Calculated properties

Within r2SCAN+rVV10+SOC, a neutral Hf vacancy (next to 3 Hf, 1 Nb and 12 V) in Hf3NbV8 (Cm) (36-atom cell, from the pure elements) (remark: doubtful: it includes the strain energy of another functional's geometry) is found to have a formation energy E$_{f}$ of 4.06 eV.

Within SevenNet-0 (machine-learned potential), a La$_{2}$Co$_{2}$Ge$_{2}$N(010) slab (C2/m) (5.9 Å film) is found to have a surface energy of 1.07 J/m^2.

Within DFT-HSE06, a slab model of the (10$\bar{1}$0) surface of Y$_{3}$CuAl$_{5}$ (about 12 Å thick (on the ordered crystal's own axes), with Lu for the outermost Y) is found to have a calculated E$_{gap}$ of 0.00 eV.

Within DFT-PBEsol, Sr2FeNiO6 (Fm-3m) (remark: doubtful) is found to have a spin polarisation of the electronic states near the Fermi level of -22.67 %.

The Al$_{\mathrm{Ca}}^{0}$ defect (next to 12 Al, 1 Ca and 3 Y) in Ca$_{3}$YAl$_{8}$ (P3m1) (36-atom cell, from the pure elements) was studied in DFT-r2SCAN, where its formation energy E$_{f}$ equals 1.57 eV.

A neutral Se-on-S antisite (site 2 of 4) in Zn4S2SeTe (P3m1) (48-atom cell, from the pure elements) was studied in DFT-HSE06 (remark: doubtful: it includes the strain energy of another functional's geometry), where its formation energy E$_{f}$ equals 0.10 eV.

Ru5Ni (R32) was studied in vdW-DF3-opt1, where its DOS near E$_{F}$ (about ±0.4 eV) equals 0.991 states/eV per atom.

a CsAcS$_{2}$(11$\bar{2}$0) slab (R$\bar{3}$m) (8.9 Å film) was studied in SevenNet-l3i5 (machine-learned potential), where its surface energy equals 0.46 J/m^2.

Within DFT-PBEsol, a slab model of the (110) surface of Au$_{3}$In$_{3}$Sn$_{2}$ (about 10 Å thick ({110} on the underlying tetragonal axes), with Ag for the outermost In) is found to have a DOS near E$_{F}$ (about ±0.2 eV) of 0.338 states/eV per atom.

a UCuPO(100) slab (P4/nmm) (7.4 Å film) was studied in DFT-HSE06 (remark: doubtful: it includes the strain energy of another functional's geometry), where its surface energy equals 1.39 J/m^2.

Within DFT-PBEsol, the Zn$_{\mathrm{Ag}}$ defect (site 6 of 8) in Ag$_{8}$CuIn$_{5}$ (P3m1) (12.5% Zn) is found to have an a-axis length of 3.050 Å, a c-axis lattice parameter of 32.65 Å, an average bond length at the dopant site (12 nearest neighbors) of 2.819 Å and an atomic volume change ΔΩ/Ω$_{0}$ of -0.849 %.

Within LAK, ScAgHfSe4 (Imma) (remark: doubtful: it includes the strain energy of another functional's geometry) is found to have a formation energy per atom of -1.36 eV atom⁻¹.